## B4CMo5 (P-4m2)
time-dependent LDA results
energy loss at the strongest EEL peak by time-dependent density functional theory: 26.4 eV

## BeCl4Mg (I-4)
time-dependent LDA results
energy loss at the strongest EEL peak by time-dependent density functional theory: 20.3 eV

## N7Si5 (P-1)
time-dependent r2SCAN results
energy loss at the strongest EEL peak by time-dependent density functional theory: 24.5 eV

## BaP8 (P-1)
time-dependent LDA results
energy loss at the strongest EEL peak by time-dependent density functional theory: 18.8 eV

## BeRu (Cmcm)
time-dependent r2SCAN results
energy loss at the strongest EEL peak by time-dependent density functional theory: 25.9 eV

## B2Be2CMg (I4/mmm)
time-dependent LDA results
energy loss at the strongest EEL peak by time-dependent density functional theory: 20.3 eV

## Re3Tc (P63/mmc)
time-dependent LDA results
energy loss at the strongest EEL peak by time-dependent density functional theory: 28.6 eV

## Al4Ba3Si (P63mc)
time-dependent r2SCAN results
energy loss at the strongest EEL peak by time-dependent density functional theory: 11.5 eV